Computed values

one Cl atom replacing one O atom in amorphous In-Zn oxide (In:Zn atomic ratio 1:5) was studied in HSE (remark: a learned potential made the glass; not checked against measurements; the sites that gave a value needn't be typical; some of the neutral vacancies are shallow in r2SCAN, and may ionise in a larger cell), where its standard deviation over sites of the Fermi level, counted upwards from the conduction band minimum, at which the ion takes two electrons and parts into a neutral O vacancy and a distant ion (charge +1) equals 0.27 eV.